First-principles data

F on O's site next to a vacancy of O in monoclinic HfO2 [P21/c] (on the O site with 4 Hf neighbours at a mean 2.20 Å and the O site with 3 Hf neighbours at a mean 2.08 Å, net spin 1 μB at charge 0 and 0 μB at charge -1) was studied in DD-r2SCAN, where its ε(0/−) − E_v equals 5.92 eV and its E_c − ε(0/−) equals 0.66 eV.
The Mo interstitial (Moᵢ) in 3C-SiC [No. 216] was studied in HSE (remark: a lower state may be missing; less sure for a partly filled d or f shell; this method missed its lab check), where its ε(3+/2+) − E_v equals 0.51 eV, its E_c − ε(3+/2+) equals 1.72 eV, its ε(2+/+) − E_v equals 0.83 eV, its E_c − ε(2+/+) equals 1.39 eV, its ε(+/0) − E_v equals 1.57 eV and its E_c − ε(+/0) equals 0.65 eV.